Computed values

Calculations on n-type carriers in ilmenite SnCdO3 (R-3) with HSE06+SOC yield a thermopower S with 1e+18 carriers/cm³ at 900 K of -446 uV/K, a thermopower S with 1e+19 carriers/cm³ at 900 K of -252 uV/K and a thermopower S with 1e+20 carriers/cm³ at 900 K of -94 uV/K.
With r2SCAN+rVV10, we obtain for ordered MgTe0.2Se0.8 (I-4m2) a mean phonon frequency ⟨ω⟩ for Mg atoms of 245 cm-1, a mean phonon frequency ⟨ω⟩ for Te atoms of 98 cm-1 and a mean phonon frequency ⟨ω⟩ for Se atoms of 134 cm-1.
With r2SCAN+SOC, we obtain for n-type carriers in Cu3RbS2 (C2/m) (remark: The undoped crystal's own electrons and holes change the coefficient by 10 μV/K or more up to 10¹⁸ per cm³ at 900 K, and the second set's often at heavier doping and lower temperature too. Those values hang on the gap, and on giving electrons and holes the same relaxation time. r2SCAN usually makes a gap too narrow. HSE06 gives these bands a gap of 1.54 eV) a thermopower S with 1e+18 carriers/cm³ at 600 K of -430 uV/K, a thermopower S with 1e+19 carriers/cm³ at 600 K of -239 uV/K and a thermopower S with 1e+20 carriers/cm³ at 600 K of -91 uV/K.
With HSE06+SOC, we obtain for n-type carriers in GaMg2PN4 (Pmn21) a thermopower S with 1e+18 carriers/cm³ at 900 K of -499 uV/K, a thermopower S with 1e+19 carriers/cm³ at 900 K of -304 uV/K and a thermopower S with 1e+20 carriers/cm³ at 900 K of -131 uV/K.